Calculated properties

[PBE+D3(BJ)] 1T-stannic selenide [No. 164], two-dimensional (2D) nanosheet, 5 monolayers: ionization energy = 5.81 eV